Computed values

The Pd interstitial (Pd$_{\mathrm{i}}$) in macedonite (PbTiO$_3$) (each chemical potential set to the energy per atom of the pure element) was studied in rev-vdW-DF2 with HSE06 band edges (remark: a lower state may be missing; not checked against measurements), where its formation energy with Fermi level in mid gap equals 2.56 eV and its most stable charge with Fermi level in mid gap equals 2 e.

The K interstitial (K$_{\mathrm{i}}$) in GaP (each chemical potential set to the energy per atom of the pure element) was studied in HSE06 (remark: a lower state may be missing; not checked against measurements), where its formation energy with Fermi level in mid gap equals 3.86 eV, its most stable charge with Fermi level in mid gap equals 1 e and its formation energy with Fermi level at valence band top (charge +1) equals 2.73 eV.

W on Sb's site in stibnite Sb2S3 (space group Pnma) (on the 4c site with 5 S neighbours at a mean 2.70 Å, in the growth that favours it most, with chemical potentials relative to the elements of -1.68 eV for W and 0 eV for Sb) was studied in r²SCAN+rVV10 with HSE06 band edges (remark: not checked against measurements), where its formation energy with Fermi level in mid gap equals 2.16 eV.

Within rev-vdW-DF2 with HSE06 band edges, the C interstitial (C$_{\mathrm{i}}$) in tetragonal ZrSiO$_4$ (space group I4$_1$/amd) (each chemical potential set to the energy per atom of the pure element) (remark: a lower state may be missing; not checked against measurements) is found to have a formation energy with Fermi level in mid gap of 6.46 eV and a most stable charge with Fermi level in mid gap of 0.00 e.

Within rev-vdW-DF2 with HSE06 band edges, a substitutional vanadium impurity at the Si site in orthorhombic Si$_2$CN$_4$ (space group Aea2) (each chemical potential set to the energy per atom of the pure element) (remark: not checked against measurements) is found to have a formation energy with Fermi level in mid gap of 1.75 eV and a most stable charge with Fermi level in mid gap of 0.00 e.

A substitutional P impurity at the Te site (P$_{\mathrm{Te}}$) in monoclinic BiSbTe$_3$ (space group P2/m) (ordered alloy, site 2n, 1 × Sb + 2 × Bi at ⟨d⟩ = 3.04 Å, μ$_i$ = μ$_i$(elemental) for every species) was studied in rev-vdW-DF2 with HSE06 band edges (remark: an unsure finite-size correction; not checked against measurements), where its formation energy with Fermi level in mid gap equals 0.80 eV and its most stable charge with Fermi level in mid gap equals -1 e.

A substitutional Cd impurity at the Al site (Cd$_{\mathrm{Al}}$) in cubic ordered In$_{0.25}$Al$_{0.75}$P (space group P-43m) (ordered alloy, chemical potentials referenced to the elemental phases) was studied in r²SCAN with HSE06 band edges (remark: not checked against measurements), where its formation energy with Fermi level in mid gap equals 1.54 eV and its most stable charge with Fermi level in mid gap equals -1 e.

A substitutional Ag impurity at the Mg site (Ag$_{\mathrm{Mg}}$) in MgAl$_2$O$_4$ spinel (space group Fd-3m) (each chemical potential set to the energy per atom of the pure element) was studied in rev-vdW-DF2 with HSE06 band edges (remark: not checked against measurements), where its formation energy with Fermi level in mid gap equals 6.80 eV and its most stable charge with Fermi level in mid gap equals -1 e.

Within HSE06, Hf on Zn's site in MgZn3Se4 (space group P-43m) (an ordered alloy, with the pure elements as reservoirs) (remark: a hybrid suits this metal reservoir poorly; not checked against measurements) is found to have a formation energy with Fermi level in mid gap of 0.00 eV, a most stable charge with Fermi level in mid gap of 2 e, a formation energy with Fermi level at valence band top (charge +2) of -2.64 eV and a formation energy with Fermi level at valence band top (charge +1) of -0.80 eV.

Within HSE06, a substitutional vanadium impurity at the Sc site in cubic Sc$_2$O$_3$ (Wyckoff 24d, CN = 6 (O), d$_{avg}$ = 2.12 Å, μ$_i$ = μ$_i$(elemental phase)) (remark: a hybrid suits this metal reservoir poorly; not checked against measurements) is found to have a formation energy with Fermi level in mid gap of 2.56 eV, a most stable charge with Fermi level in mid gap of 0.00 e, a formation energy with Fermi level at valence band top (charge +2) of -1.71 eV, a formation energy with Fermi level at valence band top (charge +1) of -0.04 eV, a formation energy with Fermi level at valence band top (charge 0) of 2.56 eV and a formation energy with Fermi level at valence band top (charge -1) of 7.06 eV.

Bi on Sb's site in orthorhombic Sb2Se3 (space group Pnma) (on the 4c site with 6 Se neighbours at a mean 2.95 Å, with the pure elements as reservoirs) was studied in HSE06 (remark: not checked against measurements), where its formation energy with Fermi level in mid gap equals -0.27 eV, its most stable charge with Fermi level in mid gap equals 0.00 e, its formation energy with Fermi level at valence band top (charge +2) equals -0.59 eV and its formation energy with Fermi level at valence band top (charge 0) equals -0.27 eV.

Within rev-vdW-DF2 with HSE06 band edges, a substitutional Co impurity at the Al site (Co$_{\mathrm{Al}}$) in cubic ordered Ga$_{0.25}$Al$_{0.75}$P (space group P-43m) (ordered alloy, chemical potentials referenced to the elemental phases) (remark: not checked against measurements) is found to have a formation energy with Fermi level in mid gap of 2.34 eV and a most stable charge with Fermi level in mid gap of -1 e.